Within r²SCAN, tetragonal Ru2LaSi2 (space group #139) (without spin polarization) is found to have a net magnetic moment of 0.00 μB/atom.

Cd(NH2)I (space group Pmma) was studied in r²SCAN+rVV10, where its net magnetic moment equals 0.00 μB/atom.

Within HSE, orthorhombic GaMgLa3SrO8 (space group #38) is found to have a net magnetic moment of 0.00 μB/atom.

Within r²SCAN, full-Heusler MnFe2Si is found to have a net magnetic moment of 0.00 μB/atom. As measured, MnFe2Si (Fm-3m) has a saturation moment per atom of 0.6 μB (L2_1, 5 K, bulk, prepared at 900 C).